Formula & System & Theory & Remark & Result \\
\hline
a bilayer of ZrSSe (Se-Zr-S from the bottom) on PtSe2 sliding from AbC AcB to AbC BaC stacking & sites lettered from the bottom, anions in capitals, strained to a common lattice & HSE06-D3(BJ) on r2SCAN+rVV10 geometries & not checked against measurements & change in the electrostatic potential step (vacuum above minus below) -133.0 mV; switchable 2D polarization (half the magnitude of the change in the vertical dipole per area) 0.589 pC/m \\
an antiparallel bilayer of CdI2-type ZnCl2 on GaS sliding from AbbA BaC to AbbA CbA stacking & sites lettered from the bottom, anions in capitals, strained to a common lattice & HSE06-D3(BJ) on r2SCAN+rVV10 geometries & not checked against measurements & change in the electrostatic potential step (vacuum above minus below) 9.9 mV; switchable 2D polarization (half the magnitude of the change in the vertical dipole per area) 0.044 pC/m \\
bilayer of HfSSe (Se-Hf-S from the bottom) on HfSSe (S-Hf-Se from the bottom) sliding from AbC AcB to AbC BaC stacking & stacking listed bottom to top, anions in uppercase & HSE06-D3(BJ) on r2SCAN+rVV10 geometries & not checked against measurements & change in the electrostatic potential step (vacuum above minus below) -114.1 mV; switchable 2D polarization (half the magnitude of the change in the vertical dipole per area) 0.505 pC/m \\
parallel bilayer of CdI2-type ZnCl2 on PtS2 sliding from AbC AbC to AbC BcA stacking & stacking listed bottom to top, anions in uppercase, layers strained to a common in-plane lattice constant & HSE06-D3(BJ) on r2SCAN+rVV10 geometries & not checked against measurements & change in the electrostatic potential step (vacuum above minus below) -50.7 mV; switchable 2D polarization (half the magnitude of the change in the vertical dipole per area) 0.225 pC/m \\
a parallel bilayer of H-WTe2 on ZrS2 sliding from AbC AbA to AbC BcB stacking & sites lettered from the bottom, anions in capitals, strained to a common lattice & r2SCAN+rVV10 & not checked against measurements; rough, as the gap is nearly or fully closed & change in the electrostatic potential step (vacuum above minus below) -21.0 mV; switchable 2D polarization (half the magnitude of the change in the vertical dipole per area) 0.093 pC/m; interlayer binding energy (in AbC AbA stacking) 20.12 meV/Å²; sliding barrier (out of AbC AbA stacking) 21.02 meV per unit cell; sliding barrier per area (out of AbC AbA stacking) 1.869 meV/Å²; sliding barrier (out of AbC BcB stacking) 10.14 meV per unit cell \\